First-principles data

* Hg4STeSe2 (space group Cm): HSE06 (remark: doubtful: it includes the strain energy of another functional's geometry) formation energy referenced to the Cm phases of Hg₄SSe₃ and Hg₄STe₃ 8.128 meV atom⁻¹